First-principles data

We ran r²SCAN on Cd2Sn2As3Sb (space group C2) and found that its calculated energy gap between occupied and unoccupied states is 0.000 eV. We ran TASK on Pb2HfZrO6 (space group R-3, No. 148) and found that its me* is 0.42 m_0. We ran r²SCAN on a (0 1 0) slab of TaRuSi (space group Pnma, No. 62) (5.8 Å slab) and found that its surface formation energy is 3.00 J m-2. We ran LDA on In2Ga2AlAs5 (space group I-4m2, No. 119) (remark: doubtful: it includes the strain energy of another functional's geometry) and found that its formation enthalpy is -0.31 eV/atom. When a Vac_{Al}^0 center (site 3 of 3) in TiCo6Al5 (space group Cmmm, No. 65) (supercell of 36 atoms) is calculated with HSE12s, the D(E) averaged from about 0.4 eV below to about 0.4 eV above EF is 0.222 states/eV per atom. We ran HSE on Rh substituting for Zr in cubic BaZrO3 (space group Pm-3m) (1 in 7) and found that its calculated largest energy gap near the Fermi level is 2.320 eV, its calculated energy gap between occupied and unoccupied states is 1.645 eV, its net spin magnetisation per cell is 1 μ_B and its largest on-site spin moment is 0.728 μ_B. Measurements on undoped BaZrO3 (cubic perovskite, Pm-3m) find a band gap of 5.33 eV. When a (1 0 0) slab of tetraberyllium boride (space group P4/nmm, No. 129) (6.7 Å slab) is calculated with HISS, the workfunction is 4.75 eV. When Ca3La6BC2Sn3 (space group C2/m, No. 12) is calculated with MS-B86bl, the D(E) averaged from about 0.4 eV below to about 0.4 eV above EF is 0.449 states/eV per atom.